First-principles data

formula, space group, case, theory, remark, result, measured
FeSe, -, "sheet, +1% biaxial strain in its plane", DFT (PBEsol), doubtful, min. optical phonon freq. at Γ (imag. as negative) 148.6 cm^-1, -
Sr3V2O8, R-3m, +1.2% uniaxial strain along [0001], r2SCAN meta-GGA, -, min. optical phonon freq. at Γ (imag. as negative) -65.16 cm^-1; ⟨ε∞⟩ 3.586; direction-averaged n(0) 1.894; linear birefringence (e-ray index minus o-ray index) 0.012, -
MgCd2ZnS4, P3m1, P3m1 order with 20% unlike pairs, WC, doubtful: it includes the strain energy of another functional's geometry, formation energy -0.88 eV/atom, -
GeO2, I41/amd, -, DFT (PBE), -, calculated direct band gap 2.951 eV, "GeO2 (rutile, P42/mnm): band gap 4.68 eV"
K2PbSnBr6, P4/m, pressurized to 4 GPa, DFT-LDA, -, calculated direct band gap 0.362 eV, -
PdCuSnBi, Pmm2, -, DFT (PBE), -, formation energy -0.16 eV/atom, -
zirconium nitride fluoride, F-43m, -, PET-MAD-S 1.6+D3(BJ) (machine-learned potential), without LO-TO splitting, highest phonon wavenumber at q = 0 (without LO–TO splitting) 544 cm^-1, -
Mn6InSb, P-6m2, spins ferromagnetic, DFT-LDA, doubtful: it includes the strain energy of another functional's geometry, formation energy 0.30 eV/atom, -
Cd2SSe, P3m1, pressurized to 2 GPa, r2SCAN meta-GGA, -, average volume per atom 26.3 Å³ per atom, -
Mn3HgS3Se, Pm, -, PET-OMat-S+D3(BJ) (machine-learned potential), -, min. optical phonon freq. at Γ (imag. as negative) 21.57 cm^-1, -
GeSiC2, P63mc, -, DFT (PBEsol), -, mass per unit volume 4.624 g/cm3; average distance from each atom to its closest neighbor 1.908 Å; lattice parameter a 3.162 Å; c 10.35 Å; average of the 4 shortest interatomic distances from the Ge site 1.966 Å, -
Co3CuTe4, P2/m, -, DFT (PBE), -, formation energy -0.05 eV/atom, -
LiInAsCl, R3m, -, DFT (PBEsol), -, formation energy -0.85 eV/atom, -
calcite-type scandium borate, -, -, DFT-LDA, -, calculated direct band gap 4.031 eV, -
In5AlAs6, Cm, -1.5% axial strain in the [100] direction, DFT (PBE), -, ΔE vs. the undeformed cell 1.545 meV/atom; uniaxial stress (tension positive) -1.153 GPa, -
zinc tungstate, -, "sheet, both in-plane lattice constants changed by +2%", DFT (PBEsol), -, ΔE vs. the undeformed cell 6.105 meV/atom; avg. in-plane σ2D (tension > 0) 3.201 N/m, -
Ga2Al2SnO8, C2/m, +2% biaxial strain in the (001) plane, HSE06@PBE, -, calculated direct band gap 4.425 eV, -
Hf3Zr3CN5, Cm, +2% uniaxial strain along [100], PET-MAD-S 1.6 (machine-learned potential), -, ΔE vs. the undeformed cell 5.810 meV/atom; uniaxial stress (tension positive) 7.789 GPa, -
SnWO5, Cm, pressurized to 10 GPa, PBE0@PBE, -, calculated E_gap 4.55 eV, -
lanthanum oxide, P6/mmm, biaxially strained by -1% in the (0001) plane, WC, -, calculated E_gap 1.38 eV, unstrained La2O3 (P-3m1): band gap 6.0 eV
rock-salt CaO, Fm-3m, -, HSE06@PBE, -, calculated direct band gap 6.031 eV, "smallest direct gap 6.88 eV (NaCl structure, 2 K, at X)"
InB5N6, Amm2, -, DFT-LDA, doubtful: it includes the strain energy of another functional's geometry, formation energy -0.95 eV/atom, -
GeSi3, P-4m2, -, GW (G0W0@PBE), -, calculated direct band gap 1.149 eV, -
In2GaAlSb4, P-4m2, -, DFT (PBEsol), doubtful: the gap is so narrow that the bands may be crossed or inverted, calculated direct band gap 0.040 eV, -